r2SCAN run on tetragonal LiMnBi in P4/nmm finished: net magnetic moment = 0.00 μB/atom
r2SCAN+U run on monoclinic CrO(AsO₄) in Cc finished: net magnetic moment = 0.00 μB/atom
r2SCAN+rVV10 run on tetragonal Tl₂TiOBr₄ in P4mm finished: net magnetic moment = 0.00 μB/atom
r2SCAN run on orthorhombic V₂PoO₇ in F222 finished: net magnetic moment = 0.00 μB/atom
r2SCAN run on tetragonal WNiIr₂ in P4/mmm finished: net magnetic moment = 0.09 μB/atom
PBE run on orthorhombic NaVN₂ in Pna2₁ finished: net magnetic moment = 0.00 μB/atom
PBE run on cubic GdIr₂ in Fd-3m finished: net magnetic moment = 2.34 μB/atom; vs measured: saturation moment per atom 2.3 μB (MgCu2 type, 0 K)
r2SCAN run on trigonal Ir₂Al₂Si in P-3m1 finished: net magnetic moment = 0.00 μB/atom
PBE run on V11Ga2Al3 in P-4m2 finished: net magnetic moment = 0.00 μB/atom
r2SCAN run on orthorhombic NaBiCu₂O₄ in Cmcm finished: net magnetic moment = 0.00 μB/atom
r2SCAN run on rhombohedral Mn₂FeRh₃Si₂ in R3m finished: net magnetic moment = 1.14 μB/atom
r2SCAN run on monoclinic FeV₂Se₄ in Pm finished: net magnetic moment = 0.01 μB/atom
HSE06 run on LiBeSb in F-43m finished: net magnetic moment = 0.00 μB/atom
r2SCAN run on cubic BeCo₂O₄ in Fd-3m finished: net magnetic moment = 0.00 μB/atom
PBE run on Ca4LaMg4In in P4/mmm finished: net magnetic moment = 0.02 μB/atom
r2SCAN run on Th2Ta3O11 in Cm (remark: the magnetic order is undecided) finished: net magnetic moment = 0.06 μB/atom
r2SCAN run on trigonal V₂Zn₄O in P-3m1 finished: net magnetic moment = 0.00 μB/atom
r2SCAN run on monoclinic K₃TaSnAs₄ in P2₁ finished: net magnetic moment = 0.00 μB/atom
r2SCAN+rVV10 run on orthorhombic silver tricyanomethanide in Ima2 finished: net magnetic moment = 0.00 μB/atom
r2SCAN0 run on hexagonal boric oxide in P6₁ finished: net magnetic moment = 0.00 μB/atom
PBE run on tetragonal Ti₂Nb₇Ga in P4/mmm finished: net magnetic moment = 0.00 μB/atom
r2SCAN run on cubic LiLaSb in F-43m finished: net magnetic moment = 0.00 μB/atom
PBE run on ZrO2 in Pmma finished: net magnetic moment = 0.00 μB/atom
r2SCAN run on triclinic ZnGa₃AsTe₄ in P1 finished: net magnetic moment = 0.00 μB/atom